Simulation summary

Compound, System, Method, Result
wurtzite AlN, "Al_i center, Cs geometry, charge q = +1", PBEsol at r2SCAN's lattice, "minimum bond length at the defect centre (Al–N, 72-site simulation cell) 1.843 Å"
B4 ZnO, "N_O-Al_Zn complex, Cs geometry, charge q = 0", RPBE at r2SCAN's lattice, Al-N bond distance at the defect site 1.807 Å